Formula & Case & Method & Remark & Indium-115 quadrupolar coupling C_Q [MHz] \\
\hline
InGaZnO4 (amorphous, low density, 5.24 g/cm³) & In atom (bonded to 5 O at 2.06 to 2.33 Å), melt-quench model no. 5, without defects & r²SCAN with semicore states & such values missed their lab check, which had only other elements; a learned potential made the glass; the sign means little, as η is near 1 & 268 \\